compound, system, functional, remark, mean tilt of the tails from the surface normal [degrees]
clean Mo(110), "ordered monolayer of the phosphonic acid C8H19O3P (R-PO(OH)2 → RPO3H* + ½ H2, R = octyl), 4.09 molecules per nm², 2 per cell", rev-vdW-DF2, this kind of calculation missed its lab check; such tilts were far too large, 42.5
bare α-Al2O3(0001), "ordered monolayer of the thiol C8H18S (R-SH → RS* + H*, R = octyl, H* on a surface anion), 3.41 molecules per nm², 2 per cell", rev-vdW-DF2, this kind of calculation missed its lab check; such tilts were far too large, 53.5
"H/Si(111) (1 ML, on-top sites)", "ordered monolayer of the alkene C6H12 (Si-H* + R-CH=CH2 → Si-CH2CH2R*, R = butyl), 3.13 molecules per nm², 2 per cell", rev-vdW-DF2, this kind of calculation missed its lab check; such tilts were far too large, 58
clean Cu(111), "ordered monolayer of the sulfonic acid C12H26O3S (R-SO3H → RSO3* + ½ H2, R = dodecyl), 5.21 molecules per nm², 2 per cell", rev-vdW-DF2, this kind of calculation missed its lab check; such tilts were far too large, 29
clean anatase TiO2(101) surface, "ordered monolayer of the amine C12H27N (R-NH2 → RNH2*, R = dodecyl), 5.17 molecules per nm², 2 per cell", rev-vdW-DF2, this kind of calculation missed its lab check; such tilts were far too large, 26
pristine Cu2O(111), "ordered monolayer of the carboxylic acid C19H38O2 (R-COOH → RCOO* + H*, R = octadecyl, H* on a surface anion), 4.84 molecules per nm², 3 per cell", rev-vdW-DF2, "this kind of calculation missed its lab check; such tilts were far too large; a non-stoichiometric surface may be more stable; not every molecule is bonded to the surface; protons moved, so the layer isn't quite the equation's product; includes a rearrangement of the surface", 35.7
bare monoclinic HfO2(-111), "ordered monolayer of the thiol C11H22S (R-SH → RS* + H*, R = undec-10-enyl, H* on a surface anion), 4.58 molecules per nm², 2 per cell", rev-vdW-DF2, "this kind of calculation missed its lab check; such tilts were far too large; protons moved, so the layer isn't quite the equation's product", 41
clean W(110), "ordered monolayer of the carboxylic acid C13H10O2 (R-COOH → RCOO* + ½ H2, R = biphenyl-4-yl), 4.72 molecules per nm², 2 per cell", rev-vdW-DF2, this kind of calculation missed its lab check; such tilts were far too large, 0.5
clean Ru(0001), "ordered monolayer of the carboxylic acid C13H26O2 (R-COOH → RCOO* + ½ H2, R = dodecyl), 4.54 molecules per nm², 2 per cell", rev-vdW-DF2, this kind of calculation missed its lab check; such tilts were far too large, 38.5